{"formula": "α-cristobalite SiO2(101) with 4.9 single silanols per nm²", "case": "band of the bend of OH bonded to Si (mixed with the Si-O stretch of OH bonded to Si; motion of the slab's own bonds; the 3rd highest in wavenumber of 3 such; 2 modes per cell) at the reacting site before the step Hf-O-H* + ZrCl4 → Hf-O-ZrCl3* + HCl (earlier: HfCl4 binds at O-H and loses Cl as HCl, then H2O replaces the grafted group's Cl with OH, releasing HCl (three times)), 1.6 nm² cell", "xc": "r2SCAN+rVV10", "participation of the named motion in the band [%]": 52}
{"formula": "Si(100)-(2×1), with one H on each dimer atom", "case": "band of the skeletal bend at C bonded to two C and O (mixed with the rock of CH3 bonded to C; antisymmetric Ir-O stretch of O bonded to C and Ir; the 2nd highest in wavenumber of 4 such; 6 modes per cell) at the reacting site after the step Si-H* + Ir(acac)3 → Si-Ir(acac)2* + Hacac, 1.2 nm² cell", "xc": "r2SCAN+rVV10", "remark": "the product may have lower forms", "participation of the named motion in the band [%]": 50}